1. NaLiNb2O6 in R3: GW (G₀W₀@PBE) computed band gap 4.64 eV